tetragonal Sc2 Te1 (I4/mmm), (001) in-plane biaxial strain of +1.5% by r²SCAN => density of electronic states g(E) within roughly 0.2 eV on either side of the Fermi level 0.973 states/eV per atom, strain energy per atom 4.096 meV atom⁻¹, mean in-plane stress (negative in compression) 1.797 GPa
Ge3Si4 (R3m) by PET-OMat-S (machine-learned potential) => average lattice thermal conductivity at 300 K 38.60 W/(m K), κ$_{ph}$(300 K) perpendicular to the c axis 46.59 W/(m K), lattice thermal conductivity parallel to c (300 K) 22.62 W/(m K), mean phonon thermal conductivity κ$_{ph}$ at 300 K, excluding phonon-isotope scattering 44.28 W/(m K)
trigonal O3 Rb2 Te1 (P321), (0001) in-plane biaxial strain of +0.75% by r²SCAN (remark: without LO-TO splitting) => highest phonon wavenumber at q = 0 (without LO–TO splitting) 766 cm⁻¹
magnetite (Fe3O4) (Fd-3m), -1.5% uniaxial strain along [001] by HSE06 => total magnetic moment per atom 2.00 μ_B/atom; vs expt.: unstrained Fe3O4 (spinel, Fd-3m): saturation moment per atom 0.6 μB
tetragonal Al1 N4 P1 Zn2 (I$\bar{4}$) by AM05 => electron band mass 0.49 mₑ
monoclinic Cd3 Se3 Te1 Zn1 (Pm), (010) in-plane biaxial strain of -0.8% by LDA => calculated E$_{gap}$ 0.43 eV
CdAl4Sb4Se (R3m) by SevenNet-l3i5 (machine-learned potential) (remark: without LO-TO splitting) => highest phonon wavenumber at q = 0 (without LO–TO splitting) 330 cm⁻¹
cubic Ga1 Mg1 Nb1 Os1 (F$\bar{4}$3m) by LDA => atomic volume 14.9 Å3/atom
orthorhombic Hf1 Ta1 W4 (Cmmm) by PET-OMAD-S (machine-learned potential) => atomic volume 16.7 Å3/atom
InAl7N5AsP2 (Pm), +2% uniaxial strain along [010], other dimensions held by PBEsol => softest optical mode frequency at q = 0 (negative if unstable) 71.26 cm⁻¹
tetragonal As1 Mn3 Te4 (I$\bar{4}$2m) by r²SCAN (remark: not the ground state) => density 4.784 g/cc, mean nearest-neighbour distance 2.740 Å, length of lattice vector a 6.388 Å, c-axis lattice parameter 12.76 Å, mean distance between the manganese site and the 4 closest atoms 2.733 Å
rhombohedral As1 Br1 Sr2 (R$\bar{3}$m) by mBEEF => electron band mass 0.49 mₑ